Calculated properties

BaFeSb$_{2}$O$_{6}$ (R3, No. 146) / DFT-PBEsol / lowest zone-centre optic mode frequency (negative when imaginary) 77.97 cm⁻¹
CaLaY$_{2}$Te$_{4}$ (P2/m, No. 10) / DFT-PBEsol / lowest zone-centre optic mode frequency (negative when imaginary) 33.08 cm⁻¹
Sr$_{2}$NiO$_{2}$ClI (I4mm, No. 107) / PET-OMat-S (machine-learned potential) (remark: doubtful: it relaxed to a cell whose proportions differ from the given one's by over 8%) / lowest zone-centre optic mode frequency (negative when imaginary) 56.65 cm⁻¹
C6F8O4 (P-1), at 4.5 GPa / HSE06+D3(BJ) / lowest zone-centre optic mode frequency (negative when imaginary) 71.36 cm⁻¹
TaTi$_{5}$Pt$_{2}$ (P-4m2, No. 115) / PET-OMat-S (machine-learned potential) / lowest zone-centre optic mode frequency (negative when imaginary) 104.9 cm⁻¹
TiNi2Al (P4/mmm) / DFT-PBEsol / lowest zone-centre optic mode frequency (negative when imaginary) 148.3 cm⁻¹
ordered BeSnP$_{1.5}$As$_{0.5}$ (C2, No. 5) / PET-OMAD-S (machine-learned potential) / lowest zone-centre optic mode frequency (negative when imaginary) 91.98 cm⁻¹
NiCrSb2 (P63/mmc) / DFT-PBEsol (remark: not the ground state) / lowest zone-centre optic mode frequency (negative when imaginary) 69.26 cm⁻¹
TaRhAl$_{5}$ (P4/mmm, No. 123) / PET-OMAD-S (machine-learned potential) / lowest zone-centre optic mode frequency (negative when imaginary) 118.5 cm⁻¹
AuSbAs (P2$_{1}$3, No. 198) / DFT-PBEsol / lowest zone-centre optic mode frequency (negative when imaginary) 47.35 cm⁻¹
La$_{3}$Rh$_{4}$Sn$_{4}$ (Immm, No. 71) / PET-OMAD-S (machine-learned potential) (remark: doubtful: it relaxed to a cell whose proportions differ from the given one's by over 8%) / lowest zone-centre optic mode frequency (negative when imaginary) -37.73 cm⁻¹
Mn$_{3}$Ru$_{4}$Zn (R-3m, No. 166) / PET-OMat-S (machine-learned potential) / lowest zone-centre optic mode frequency (negative when imaginary) 111.6 cm⁻¹